quartz (SiO2) (No. 154), Hg-for-Si substitution, charge +1, spin 3/2, about C1 symmetry, nucleus: O with 1 Si at 1.69 Å and 1 Hg at 1.98 Å, 2.99 Å from the atom with the most spin by HSE06 (remark: a lower, rearranged state exists; the ground state is unsure) => isotropic ¹⁷O hyperfine constant A_iso -15.7 MHz, A_dip(¹⁷O) (A∥ = A_iso + 2A_dip) -37.7 MHz, ¹⁷O NQCC -10.3 MHz, asymmetry of the EFG tensor 0.78, site spin magnetisation (Voronoi-cell integration) 0.729 electrons, PAW-sphere s spin population of the atom 0.011 electrons
HCOOH* → HCO* + OH* on the Ru(10-15) surface with 1.8 (EtCp) nm⁻² preadsorbed, 1.69 nm² cell by RPBE//rev-vdW-DF2 (remark: not checked against measurements; an adsorbed state may be short-lived) => reaction energy with each species adsorbed separately -0.63 eV